Calculated properties

the reaction N2H4* + F* → NH2NH* + HF* on Rh(111) | harmonic transition-state theory on r2SCAN+rVV10//rev-vdW-DF2 (remark: the same calculation in rev-vdW-DF2 missed its lab check on barriers; a lower minimum than the products' lies just after the saddle; the slab's lower magnetic state isn't used) | log₁₀(k_−1/s⁻¹), reverse step, per site with θ = 1 for each reacting adsorbate, T = 300 °C: 9.5
the reaction acac* + H2O2* → Hacac* + OOH* on Ir(111), Hacac: acetylacetone (enol), acac: acetylacetonate | harmonic transition-state theory on rev-vdW-DF2 (remark: this method missed its lab check on barriers; a lower minimum than the products' lies just after the saddle) | log₁₀(k_−1/s⁻¹), reverse step, per site with θ = 1 for each reacting adsorbate, T = 300 °C: 13.1
elementary step MoO(OH)I2* + H* → MoOI2* + H2O* on Mo(111) | harmonic transition-state theory on rev-vdW-DF2 (remark: this method missed its lab check on barriers; a bond is so stretched that an adsorbate may be little more than its pieces; the barrier may be far too high, as the path may not begin at the reactant's lowest pose; probably too high; only an estimate, as no saddle converged) | log₁₀(k_−1/s⁻¹), reverse step, per site with θ = 1 for each reacting adsorbate, T = 300 °C: 2.5
*SiI3N(C(CH3)(NCH3))(CH3) dissociation to *SiI2N(C(CH3)(NCH3))(CH3) + *I on the Si termination of RhSi(011) (MnP-type cell with b < a < c) | harmonic transition-state theory on RPBE//rev-vdW-DF2 | log₁₀(k_−1/s⁻¹), reverse step, per site with θ = 1 for each reacting adsorbate, T = 300 °C: -2.4 | log10 γ at 300 °C, γ = reaction probability per gas-surface collision: -13.2
H loss from SiH2F2* to give SiHF2* and H* on the Si-terminated (10-11) facet of hexagonal-phase MoSi2 | harmonic transition-state theory on r2SCAN+rVV10//rev-vdW-DF2 (remark: the same calculation in rev-vdW-DF2 missed its lab check on barriers; the surface itself rearranges; a pose with a barely broken bond is lower; the saddle is mainly another motion than the bond's breaking) | log₁₀(k_−1/s⁻¹), reverse step, per site with θ = 1 for each reacting adsorbate, T = 300 °C: 2.2
reaction Al(EtCp)I* → Al(EtCp)* + I* on Al/Ni-terminated NiAl(110) | harmonic transition-state theory on optB88-vdW//rev-vdW-DF2 (remark: the same calculation in rev-vdW-DF2 missed its lab check on barriers; no saddle was found on the path) | log₁₀(k_−1/s⁻¹), reverse step, per site with θ = 1 for each reacting adsorbate, T = 300 °C: 9.8
reaction AlH2(iPr-amd)* → AlH(iPr-amd)* + H* on Al-terminated θ-CuAl2(001), iPr-amd: N,N'-diisopropylacetamidinate | harmonic transition-state theory on RPBE//rev-vdW-DF2 | log₁₀(k_−1/s⁻¹), reverse step, per site with θ = 1 for each reacting adsorbate, T = 300 °C: 13.1 | log10 γ at 300 °C, γ = reaction probability per gas-surface collision: -9.8
the reaction cyclo[CCCHCHCH]* → CHCHCCCH* on Co/Si-terminated CoSi(100) precovered with 16.2 Si per nm², 1.17 nm² cell | harmonic transition-state theory on RPBE//rev-vdW-DF2 (remark: the surface itself rearranges; the layer rearranges into a lower form than its reference; an adsorbed state may be short-lived; the barrier may be far too high, as the path may not begin at the reactant's lowest pose; the layer is metastable) | common logarithm of the rate constant of the back reaction in s⁻¹ at 300 °C: -4.7
the reaction SiFI* → SiF* + I* on Ni/Si-terminated NiSi(111) | harmonic transition-state theory on optB88-vdW//rev-vdW-DF2 (remark: the same calculation in rev-vdW-DF2 missed its lab check on barriers; the saddle has no imaginary mode on a rigid slab; the surface itself rearranges; the saddle is mainly another motion than the bond's breaking) | log₁₀(k_−1/s⁻¹), reverse step, per site with θ = 1 for each reacting adsorbate, T = 300 °C: 4.7
CH3CH2CH2CH3* dissociation to CH3CH2CH2CH2* + H* on the (110) face of the γ phase of TiAl, Al-terminated | harmonic transition-state theory on rev-vdW-DF2 (remark: this method missed its lab check on barriers; a lower minimum than the products' lies just after the saddle) | log₁₀(k_−1/s⁻¹), reverse step, per site with θ = 1 for each reacting adsorbate, T = 300 °C: 1.8
elementary step WF6* + Si* → WF5* + SiF* on W(110) | harmonic transition-state theory on r2SCAN+rVV10//rev-vdW-DF2 (remark: the same calculation in rev-vdW-DF2 missed its lab check on barriers) | log₁₀(k_−1/s⁻¹), reverse step, per site with θ = 1 for each reacting adsorbate, T = 300 °C: -14.4
CHC(a) → C2(a) + H(a) on CoAl(110)-Al/Co | harmonic transition-state theory on rev-vdW-DF2 (remark: this method missed its lab check on barriers; the program warned about an electronic state) | log₁₀(k_−1/s⁻¹), reverse step, per site with θ = 1 for each reacting adsorbate, T = 300 °C: 4.2
*Mo(NH3)Cl5 → *MoCl5 + *NH3 on β-Mo2N(001) (Mo/N-terminated) | harmonic transition-state theory on optB88-vdW//rev-vdW-DF2 (remark: the same calculation in rev-vdW-DF2 missed its lab check on barriers; the program warned about an electronic state; only an estimate, as no saddle converged) | log₁₀(k_−1/s⁻¹), reverse step, per site with θ = 1 for each reacting adsorbate, T = 300 °C: -6.7
the reaction CH3C(CH3)C(CH3)CH3* → CH3C(CH2)C(CH3)CH3* + H* on Ru/Si-terminated CsCl-type RuSi(110) | harmonic transition-state theory on RPBE//rev-vdW-DF2 | log₁₀(k_−1/s⁻¹), reverse step, per site with θ = 1 for each reacting adsorbate, T = 300 °C: 6.8 | log10 γ at 300 °C, γ = reaction probability per gas-surface collision: -20.9
formation of CH3CH(CH3)CH3* and TiF3* from Ti(CH3CH(CH2)CH3)F3* and H* on the Al termination of Al3Ti(110) | harmonic transition-state theory on r2SCAN+rVV10//rev-vdW-DF2 (remark: the same calculation in rev-vdW-DF2 missed its lab check on barriers; may include the slab's own magnetism) | log₁₀(k_−1/s⁻¹), reverse step, per site with θ = 1 for each reacting adsorbate, T = 300 °C: 5.7
O2(a) → 2 O(a) on PtSi(011) (Si termination, b < a < c) | harmonic transition-state theory on optB88-vdW//rev-vdW-DF2 (remark: the same calculation in rev-vdW-DF2 missed its lab check on barriers; the surface itself rearranges; it probably has a faster way to split; no saddle, as the path falls straight to the products; a reactant or product has no intact minimum) | log₁₀(k_−1/s⁻¹), reverse step, per site with θ = 1 for each reacting adsorbate, T = 300 °C: -12.5
surface step MoOCl4* + Si* ⟶ MoOCl3* + SiCl* on Mo5Si3(110) terminated by Si | harmonic transition-state theory on rev-vdW-DF2 (remark: this method missed its lab check on barriers; a bond is so stretched that an adsorbate may be little more than its pieces) | log₁₀(k_−1/s⁻¹), reverse step, per site with θ = 1 for each reacting adsorbate, T = 300 °C: -5.4
reaction Al(C2H5)2(acac)* → Al(C2H5)(acac)* + C2H5* on Al/Ir-terminated IrAl(110), acac: acetylacetonate | harmonic transition-state theory on rev-vdW-DF2 (remark: this method missed its lab check on barriers) | log₁₀(k_−1/s⁻¹), reverse step, per site with θ = 1 for each reacting adsorbate, T = 300 °C: 2.6 | log10 γ at 300 °C, γ = reaction probability per gas-surface collision: 0.0
decomposition of CH2NC* to CHNC* and H* on the Sc/Si-terminated (010) surface of ScSi indexed with c < a < b | harmonic transition-state theory on optB88-vdW//rev-vdW-DF2 (remark: the same calculation in rev-vdW-DF2 missed its lab check on barriers; the program warned about an electronic state) | log₁₀(k_−1/s⁻¹), reverse step, per site with θ = 1 for each reacting adsorbate, T = 300 °C: 5.3
Al-to-Rh ligand transfer on Al/Rh-terminated RhAl(110) (Al(CH3CH(CH2)CH3)3Cl* + Rh(PF3)2* → Al(CH3CH(CH2)CH3)2Cl* + Rh(CH3CH(CH2)CH3)(PF3)2*) | harmonic transition-state theory on optB88-vdW//rev-vdW-DF2 (remark: the same calculation in rev-vdW-DF2 missed its lab check on barriers; an adsorbate has partly split) | log₁₀(k_−1/s⁻¹), reverse step, per site with θ = 1 for each reacting adsorbate, T = 300 °C: -1.0
reaction H2* → 2 H* on Ru(0001) precovered with 1.3 cymene per nm², 1.59 nm² cell, cymene: p-cymene | harmonic transition-state theory on optB88-vdW//rev-vdW-DF2 (remark: the same calculation in rev-vdW-DF2 missed its lab check on clean surfaces' barriers) | log₁₀(k_−1/s⁻¹), reverse step, per site with θ = 1 for each reacting adsorbate, T = 300 °C: 7.0 | log10 of the reactive uptake coefficient at 300 °C, excluding site blocking by the layer: 0.0
adsorbed NbI5 + adsorbed H → adsorbed NbI4 + adsorbed HI on Si-terminated NbSi2(10-12) | harmonic transition-state theory on r2SCAN+rVV10//rev-vdW-DF2 (remark: the same calculation in rev-vdW-DF2 missed its lab check on barriers; the surface itself rearranges; further bonds break past the saddle) | log₁₀(k_−1/s⁻¹), reverse step, per site with θ = 1 for each reacting adsorbate, T = 300 °C: 0.5
SiCl2(CH3)2(ads) → SiCl(CH3)2(ads) + Cl(ads) on the Ni(111) surface | harmonic transition-state theory on RPBE//rev-vdW-DF2 (remark: further bonds break past the saddle) | log₁₀(k_−1/s⁻¹), reverse step, per site with θ = 1 for each reacting adsorbate, T = 300 °C: -0.3 | log10 γ at 300 °C, γ = reaction probability per gas-surface collision: -15.7
reaction C2H6* → C2H5* + H* on Si-terminated ZrSi2(021) (axes c < a < b) | harmonic transition-state theory on RPBE//rev-vdW-DF2 (remark: the barrier may be too low, as DFT didn't follow the whole path) | log₁₀(k_−1/s⁻¹), reverse step, per site with θ = 1 for each reacting adsorbate, T = 300 °C: -3.5 | log10 γ at 300 °C, γ = reaction probability per gas-surface collision: -16.6
the reaction Ni(NO)* → Ni* + NO* on Si-terminated NiSi2(111) | harmonic transition-state theory on r2SCAN+rVV10//rev-vdW-DF2 (remark: the same calculation in rev-vdW-DF2 missed its lab check on barriers; the surface itself rearranges; a lower minimum than the products' lies just after the saddle) | log₁₀(k_−1/s⁻¹), reverse step, per site with θ = 1 for each reacting adsorbate, T = 300 °C: 7.0
SiH2F2* -> SiHF2* + H* on IrSi(011) with Si termination, in the b < a < c setting | harmonic transition-state theory on RPBE//rev-vdW-DF2 (remark: the path may rise further; only an estimate, as no saddle converged; further bonds break past the saddle) | log₁₀(k_−1/s⁻¹), reverse step, per site with θ = 1 for each reacting adsorbate, T = 300 °C: -1.0 | log10 γ at 300 °C, γ = reaction probability per gas-surface collision: -7.1
SiHF3_ads → SiHF2_ads + F_ads on silicon-terminated TiSi2(111) with the C54 structure | harmonic transition-state theory on optB88-vdW//rev-vdW-DF2 (remark: the same calculation in rev-vdW-DF2 missed its lab check on barriers; a lower path, on which other bonds change too, may exist) | log₁₀(k_−1/s⁻¹), reverse step, per site with θ = 1 for each reacting adsorbate, T = 300 °C: 3.6 | log10 γ at 300 °C, γ = reaction probability per gas-surface collision: -10.8
the reaction Ru(CH3CH(CH2)CH3)Cl3* + H* → RuCl3* + CH3CH(CH3)CH3* on Al-terminated RuAl(100) | harmonic transition-state theory on optB88-vdW//rev-vdW-DF2 (remark: the same calculation in rev-vdW-DF2 missed its lab check on barriers; a bond is so stretched that an adsorbate may be little more than its pieces) | log₁₀(k_−1/s⁻¹), reverse step, per site with θ = 1 for each reacting adsorbate, T = 300 °C: 9.7
reaction Ti(Cp)* + H* → Ti* + CpH* on N/Ti-terminated TiN(100) | harmonic transition-state theory on r2SCAN+rVV10//rev-vdW-DF2 (remark: the same calculation in rev-vdW-DF2 missed its lab check on barriers) | log₁₀(k_−1/s⁻¹), reverse step, per site with θ = 1 for each reacting adsorbate, T = 300 °C: 13.1
cleavage of boron from surface-bound BBB, with B2 and B both staying adsorbed, on TaSi2(10-12) terminated by silicon | harmonic transition-state theory on rev-vdW-DF2 (remark: this method missed its lab check on barriers; the saddle has no imaginary mode on a rigid slab) | log₁₀(k_−1/s⁻¹), reverse step, per site with θ = 1 for each reacting adsorbate, T = 300 °C: 9.0
the reaction CHOH* → COH* + H* on Si-terminated tetragonal WSi2(112) | harmonic transition-state theory on rev-vdW-DF2 (remark: this method missed its lab check on barriers) | log₁₀(k_−1/s⁻¹), reverse step, per site with θ = 1 for each reacting adsorbate, T = 300 °C: 3.5
reaction Ta((CH3)3CN)(N(CH3)2)2(NH2)* + H* → Ta((CH3)3CN)(N(CH3)2)(NH2)* + HN(CH3)2* on N-terminated ε-TaN(10-11) | harmonic transition-state theory on r2SCAN+rVV10//rev-vdW-DF2 (remark: the same calculation in rev-vdW-DF2 missed its lab check on barriers) | log₁₀(k_−1/s⁻¹), reverse step, per site with θ = 1 for each reacting adsorbate, T = 300 °C: -5.5